r2SCAN+rVV10 run on amorphous Ta2O5 surface with an OH density of 4.7 nm⁻², reaction O-H* + O-Ti(OiPr)3* → (O)2Ti(OiPr)2* + iPrOH (later ligand exchange; following O-H* + Ti(OiPr)4 → O-Ti(OiPr)3* + iPrOH; the grafted Ti is bonded to two O and one OH of the surface), 1.27 nm² cell (remark: not checked against measurements; one patch of a glass that a learned potential made; the initial surface has a lower form) finished: reaction energy to the separated products = 1.79 eV, E_rxn to the isolated products, best site sampled = 0.91 eV, energy change of reaction up to the adsorbed products = -0.07 eV
rev-vdW-DF2 on r2SCAN+rVV10 geometries run on As2Se3 (amorphous), reaction As-As + HCl → As-Cl + H-As of one molecule with one As-As bond, lowest found in a search over such bonds (remark: the same calculation in r2SCAN+rVV10 missed its lab check on reaction energies; a learned potential made the glass) finished: ΔrE relative to the infinitely separated molecule and glass, negative if exoergic = -0.16 eV